nickel monosilicide [Pnma, orthorhombic], free-standing 0.84 nm thick (001) film, 12 atomic layers, both faces Si-terminated and cut 0.59 Å above the next Ni layer, 300 K, current along [100] by PBEsol on rescaled r2SCAN geometries (remark: not checked against measurements; run without spin, though it may be magnetic) -> conductivity relative to bulk at the same constant relaxation time 0.379